First-principles data

a-SiO$_2$ with an OH site density of 4.1 sites/nm², reaction O-[C4H12NSi]* + MoOF4 → O-MoOF3* + [C4H12NSi]F at a full inhibitor layer of bis(dimethylamino)dimethylsilane (bound by SiMe2(NMe2)2 + H* → SiC4H12N* + C2H7N; 2.1 per nm²), slab cell with a surface area of 1.45 nm² by r2SCAN+rVV10 (remark: one patch of a glass that a learned potential made; the slab has a lower form) => reacting Si-F distance at the transition state 2.02 Å, reacting Mo-O distance at the transition state 2.13 Å, reacting Si-O distance at the transition state 1.98 Å, reacting Mo-F distance at the transition state 2.01 Å